First-principles data

With PBEsol, we obtain for substitutional vanadium in alpha-cobalt a local magnetic moment on the solute atom of -1.0 Bohr magnetons and a total magnetization change on defect formation of -5.4 Bohr magnetons.